Computed values

According to HSE, Sb on Ga's site in amorphous Ga2O3 (mean over sites) (remark: this method failed its lab check; a learned potential made the glass) has an effective correlation energy U (charge +1) of -0.74 eV and an effective correlation energy U (charge 0) of 2.40 eV. According to r2SCAN+rVV10, Bi-Ge-Te-O glass (cation ratio Bi:Ge:Te = 44:5:51) (remark: a learned potential made the glass) has a density of 6.85 g/cm³. According to r2SCAN+rVV10, germanium-antimony-tellurium-selenium glass (30 at.% Ge, 8 at.% Sb, 27 at.% Te and 35 at.% Se) (remark: a learned potential made the glass) has a harmonic heat capacity (100 K) of 0.197 J/(g K), a harmonic heat capacity (150 K) of 0.228 J/(g K), a harmonic heat capacity (200 K) of 0.243 J/(g K), a harmonic heat capacity (250 K) of 0.251 J/(g K), a harmonic heat capacity (300 K) of 0.255 J/(g K) and a harmonic heat capacity (400 K) of 0.260 J/(g K). According to r²SCAN, amorphous Fe72B20W8 (remark: a learned potential made the glass) has a density of 8.68 g/cm³. At the HSE level, Ge on Si's site in amorphous HfSiO4 (mean over sites) (remark: this method missed its lab check; a learned potential made the glass; only 1 of 6 sites gave a value) shows a vertical level above valence band (charge +1 to 0) of 1.82 eV and a vertical level below conduction band (charge +1 to 0) of 4.19 eV. According to r2SCAN+rVV10, Si36.2Sr5.4O19.3N39.1 glass (remark: a learned potential made the glass) has a density of 3.10 g/cm³. According to r2SCAN+rVV10, amorphous Si53Zr23Ca18Y6 oxynitride with 17% N (remark: a learned potential made the glass) has a density of 3.549 g/cm³, a Young's modulus of 99.864 GPa, a mean coordination of the cations of 5.009, a mean bond length of 2.007 Å and a formation energy of -2.909 eV/atom. At the r2SCAN+rVV10 level, indium-germanium-tellurium glass (17 at.% In, 40 at.% Ge and 43 at.% Te) (remark: a learned potential made the glass) shows a density of 5.75 g/cm³. According to r2SCAN+rVV10, an amorphous solid of 12.2% Sc2O3, 22.0% Al2O3, 65.8% SiO2 by moles (remark: a learned potential made the glass; this method failed its lab check; its conductivities tend to be low) has a Allen-Feldman thermal conductivity (600 K) of 1.15 W/(m K). According to HSE, nickel in an interstitial position (Ni_i) in Y2O3 glass (remark: this method failed its lab check; a learned potential made the glass) has a standard deviation over sites of the transition level above valence band (+3/+2) of 0.27 eV, a standard deviation over sites of the transition level above valence band (+2/+1) of 0.35 eV and a standard deviation over sites of the transition level above valence band (+1/0) of 0.14 eV. According to r2SCAN+rVV10, amorphous Ta58Bi34Ti8 oxide (remark: a learned potential made the glass) has a harmonic heat capacity (100 K) of 0.131 J/(g K), a harmonic heat capacity (150 K) of 0.184 J/(g K), a harmonic heat capacity (200 K) of 0.225 J/(g K), a harmonic heat capacity (250 K) of 0.256 J/(g K), a harmonic heat capacity (300 K) of 0.279 J/(g K) and a harmonic heat capacity (400 K) of 0.309 J/(g K). At the r2SCAN+rVV10 level, amorphous Ga42Si30W20In8 oxide (remark: a learned potential made the glass; the cells have voids) shows a density of 4.51 g/cm³. At the HSE level, nickel on the aluminum site (Ni_Al) in Al2HfO5 glass (remark: this method missed its lab check; a learned potential made the glass; often inside a band) shows a standard deviation over sites of the vertical level above valence band (charge -1 to -2) of 0.33 eV. According to HSE, hydrogenated amorphous silicon, with 10% H (remark: a learned potential made the glass) has a calculated gap with tail states of 1.47 eV. At the r2SCAN with HSE06's shift level, Hf21.4Zr14.8O46.6N17.2 glass (remark: a learned potential made the glass) shows a calculated Tauc gap of 3.645 eV and a refractive index at 633 nm of 2.347. At the r2SCAN+rVV10 level, amorphous C53H40Si7 at 1.927 g/cm³ (remark: a learned potential made the glass; this method failed its lab check; its conductivities tend to be low) shows a Allen-Feldman thermal conductivity (600 K) of 1.11 W/(m K). At the r2SCAN+rVV10 level, Si37.1Al2.8O23.4N36.7 glass (remark: a learned potential made the glass) shows a mean Born charge (Al) of 2.78 e, a mean Born charge (N) of -2.27 e, a mean Born charge (O) of -1.92 e and a mean Born charge (Si) of 3.25 e. At the r2SCAN+rVV10 level, Zr-Hf-Ta-O glass (cation ratio Zr:Hf:Ta = 44:37:19) (remark: a learned potential made the glass; this method failed its lab check; its conductivities tend to be low) shows a Allen-Feldman thermal conductivity at 300 K of 0.901 W/(m K) and a thermal diffusivity at 300 K of 0.357 mm²/s. At the r²SCAN level, cobalt-zirconium-silicon-boron glass (56 at.% Co, 15 at.% Zr, 16 at.% Si and 13 at.% B) (remark: a learned potential made the glass) shows a density of 7.37 g/cm³. According to HSE, tellurium on the aluminum site (Te_Al) in Al2O3 glass (mean over sites) (remark: this method missed its lab check; a learned potential made the glass) has a vertical level above valence band (charge +3 to +2) of 3.22 eV, a vertical level below conduction band (charge +3 to +2) of 2.24 eV, a vertical level above valence band (charge +2 to +1) of 2.14 eV, a vertical level below conduction band (charge +2 to +1) of 3.32 eV, a vertical level above valence band (charge 0 to +1) of 1.58 eV and a vertical level below conduction band (charge 0 to +1) of 3.88 eV. According to r2SCAN+rVV10, ITO glass (Sn:In = 61:39) (remark: a learned potential made the glass) has a density of 6.764 g/cm³, a Young's modulus of 122.100 GPa, a mean coordination of the cations of 5.829, a mean bond length of 2.102 Å and a formation energy of -1.772 eV/atom. At the r2SCAN+rVV10 level, arsenic-antimony-tellurium-selenium glass (26 at.% As, 31 at.% Sb, 11 at.% Te and 32 at.% Se) (remark: a learned potential made the glass; this method failed its lab check; its conductivities tend to be low) shows a Allen-Feldman thermal conductivity (600 K) of 0.156 W/(m K). At the r2SCAN+D3 level, silicon-arsenic-tellurium-sulfur glass (13 at.% Si, 17 at.% As, 21 at.% Te and 49 at.% S) (remark: a learned potential made the glass) shows a formation energy of -0.243 eV/atom. According to r2SCAN+rVV10, La-Hf-O glass (cation ratio La:Hf = 57:43) (remark: a learned potential made the glass) has an electronic dielectric constant of 4.29 and a static dielectric constant of 24.7.